DFT results

[r2SCAN meta-GGA] CaB4 (calcium tetraboride) [Pnma, no. 62]: magnetic moment per atom = 0.00 μB/atom
[PBE+U] O3-LiVO2 (remark: without LO-TO splitting): ω_max(Γ) = 564 cm-1